r2SCAN predicts that amorphous InGaZnOx (In:Ga:Zn = 44:28:28) (remark: a learned potential made the glass) has a static dielectric constant of 13.6.
r2SCAN with HSE06's shift gives amorphous Sn66Si20Mg14 oxide (remark: a learned potential made the glass) a theoretical Tauc gap of 2.96 eV and a refractive index at 633 nm of 1.896.
r2SCAN with HSE06's shift gives amorphous Sb37Ge30Se33 (remark: a learned potential made the glass) a refractive index at 1550 nm of 4.610.
r2SCAN+rVV10 gives amorphous silicon-carbon-hydrogen (29 at.% Si, 33 at.% C and 38 at.% H, 1.849 g/cc) (remark: a learned potential made the glass) a Young's modulus of 88.2 GPa, a mean bond length of 1.894 Å, a formation energy of 0.00784 eV/atom and a pressure of -2.3 GPa.
r2SCAN gives amorphous La60Si33Hf7 oxide (remark: a learned potential made the glass) a static dielectric constant of 18.1.
r2SCAN with HSE06's shift predicts that 60.9ZrO2·14.9La2O3·13.8TiO2·10.3SiO2 glass (remark: a learned potential made the glass) has a theoretical Tauc gap of 4.73 eV and a refractive index at 633 nm of 2.110.
r2SCAN+rVV10 predicts that amorphous Sn0.46Zn0.46W0.08O1.62 (remark: a learned potential made the glass) has a density of 6.342 g/cm³, a Young's modulus of 108 GPa, a mean coordination of the cations of 5.18, a mean bond length of 2.025 Å and a formation energy of -1.75 eV/atom.
r2SCAN gives amorphous hafnium silicon oxynitride (Hf0.74Si0.26O0.938N0.708) (remark: a learned potential made the glass) a static dielectric constant of 18.4.
r2SCAN gives amorphous Al72Si28 oxynitride with 16% N (remark: a learned potential made the glass) a static dielectric constant of 7.74.
r2SCAN+rVV10 gives amorphous Hf0.56Ti0.44Ox (remark: a learned potential made the glass) a density of 7.108 g/cm³, a Young's modulus of 131 GPa, a mean coordination of the cations of 6.03, a mean bond length of 2.037 Å and a formation energy of -3.54 eV/atom.
r2SCAN with HSE06's shift predicts that amorphous Zn0.46In0.39Zr0.15O1.34 (remark: a learned potential made the glass) has a refractive index at 633 nm of 2.092.
r2SCAN with HSE06's shift gives amorphous Si73P16B11 oxide (remark: a learned potential made the glass) a theoretical Tauc gap of 7.74 eV and a refractive index at 633 nm of 1.477.